Calculated properties

Crystal & Symmetry & Case & Functional & Remark & Result & lab value \\
\hline
MgCu2GeTe4 & I-42m & - & DFT-PBEsol & - & C44 25.98 GPa; largest normal-mode wavenumber at the simulation cell's Brillouin-zone center 258.8 cm^-1; Poisson's ratio ν$_{H}$ in the Hill approximation 0.332; longitudinal wave velocity of the polycrystalline aggregate 3.765 km/s; S-wave velocity of the polycrystalline material 1.889 km/s; Debye temperature from elastic wave velocities 208.1 K & - \\
NaTlFe$_{2}$Te$_{4}$ (sodium thallium iron telluride) & C2 & - & DFT-r2SCAN & doubtful: it relaxed to a cell whose proportions differ from the given one's by over 8% & conduction-band effective mass 0.96 m_e & - \\
GdScCu$_{2}$O$_{2}$Te$_{2}$ & P4mm & - & DFT-r2SCAN & - & V/N 17.9 A^3/atom & - \\
MgPb$_{2}$Sn$_{2}$Se$_{5}$ (magnesium lead tin selenide) & Imm2 & - & DFT-PBEsol & without LO-TO splitting & highest Γ-point phonon frequency 211 cm^-1 & - \\
CaCdBi$_{2}$S$_{4}$Br$_{2}$ & C2/m & - & MACE-MPA-0 (machine-learned potential) & - & formation energy -0.97 eV/atom & - \\
α-SnSe & - & under +2.25% shear between [010] and [100] & rVV10 & - & calculated energy band gap 0.56 eV & unstrained SnSe (Pnma): band gap = 0.9 eV (indirect) \\
Cd$_{4}$SnTe$_{5}$ (cadmium tin telluride) & I4/mmm & - & MACE-MPA-0 (machine-learned potential) & - & G$_{VRH}$ 19.10 GPa; modulus of elasticity (Hill average) 49.71 GPa; C11 65.61 GPa; C12 32.41 GPa; C13 26.92 GPa; C33 71.78 GPa & - \\
Ti-Pt-Pd compound TiPt$_{6}$Pd & P4/mmm & biaxial ε$_{∥}$ = +2%, (001) plane & DFT-r2SCAN & - & V/N 15.3 A^3/atom & - \\